Simulation summary

Q: What does DFT-r2SCAN give for strontium hafnium zirconium oxide (Sr3Hf2ZrO9) (P4/mmm, no. 123) (-3% equibiaxial strain in (001))?
A: The calculated smallest direct gap is 4.358 eV.